First-principles data

crystal & functional & remark & result \\
\hline
Al(110)/La2O2Se(0001), lattice match 4 & r²SCAN+rVV10 & this method failed a lab check: work of separation & work of separation 1.01 J/m² \\
Pt(111)/CdSnP2(110) & r²SCAN+rVV10 & this method failed a lab check: work of separation & work of separation 2.69 J/m² \\
Pd(111)/Pt(111) & r²SCAN+rVV10 & - & work of separation 4.13 J/m²; shortest distance across 2.74 Å; contact potential -0.562 eV \\
ErAs(100)/Sb2Se3(101), lattice match 3 & r²SCAN+rVV10 & this method failed a lab check: work of separation & work of separation 0.599 J/m² \\
Sn(101)/Co2AlSi2(0001) & r²SCAN+rVV10 & - & work of separation 1.73 J/m²; shortest distance across 2.62 Å; contact potential -1.04 eV \\
hexagonal BN(0001)/GdAlO3(110) & r²SCAN+rVV10 & - & work of separation 0.405 J/m²; shortest distance across 2.70 Å; interface dipole -0.301 eV \\
P-3m1 MgO2H2(0001) on F-43m GaN(111)A & r²SCAN+rVV10 & - & work of separation 0.778 J/m²; shortest distance across 1.89 Å; interface dipole -2.65 eV \\
PbSe(100)/Ca4Sb2O(001) & r²SCAN+rVV10 & - & work of separation 0.596 J/m²; shortest distance across 2.96 Å; interface dipole 0.232 eV \\
P63mc CdSe(0001)A on Fm-3m Mg2Si(111) & r²SCAN+rVV10 & - & work of separation 1.11 J/m²; shortest distance across 2.59 Å; interface dipole 1.30 eV \\
BiInO3(010)/LaYO3(100) & r²SCAN+rVV10 & - & work of separation 2.27 J/m²; shortest distance across 2.11 Å; interface dipole 0.734 eV \\
Ru(0001)/Ca3PN(110) & r²SCAN+rVV10 & this method failed a lab check: work of separation & work of separation 1.25 J/m² \\
NbAu2(10-10)/Ga3PO7(11-20) & r²SCAN+rVV10 & this method failed a lab check: work of separation & work of separation 3.42 J/m² \\
P63/mmc Pt2B(0001) on Cmcm ScGe2(021) & r²SCAN+rVV10 & - & work of separation 3.11 J/m²; shortest distance across 2.41 Å; contact potential 0.810 eV \\
Rh(100)/Ni3Sn4(100) & r²SCAN+rVV10 & - & work of separation 3.90 J/m²; shortest distance across 2.50 Å; contact potential 0.703 eV \\
La2SiO5(100)/Ba2OTe(001) & r²SCAN+rVV10 & - & work of separation 0.886 J/m²; shortest distance across 2.89 Å; interface dipole -0.823 eV \\
Ca3SiO(100)/Ge(110) & r²SCAN+rVV10 & - & work of separation 1.80 J/m²; shortest distance across 2.27 Å; interface dipole -2.32 eV \\
YF3(101)/YOF(0001) & r²SCAN+rVV10 & - & work of separation 0.823 J/m²; shortest distance across 2.26 Å; interface dipole 0.521 eV \\
Ag(110)/TlF(001), lattice match 3 & r²SCAN+rVV10 & this method failed a lab check: work of separation & work of separation 0.689 J/m² \\
La2BiO2(101)/AlInAs2(100) [zincblende (110)] & r²SCAN+rVV10 & this method failed a lab check: work of separation & work of separation 0.933 J/m² \\
Li(100)/Pb(100) & r²SCAN+rVV10 & - & work of separation 1.43 J/m²; shortest distance across 3.00 Å; contact potential -0.888 eV \\
Au(110)/LaSb5O12(10-14) & r²SCAN+rVV10 & this method failed a lab check: work of separation & work of separation 0.901 J/m² \\
P42/mnm MgH2(100) on Fm-3m MgO(100) & r²SCAN+rVV10 & - & work of separation 1.01 J/m²; shortest distance across 1.89 Å; interface dipole 1.34 eV \\
ThSe3 homobilayer & r²SCAN+rVV10 & this method failed a lab check: work of separation & work of separation 0.278 J/m² \\
Ti3Se4(10-10)/AlAs(110) & r²SCAN+rVV10 & this method failed a lab check: work of separation & work of separation 0.963 J/m² \\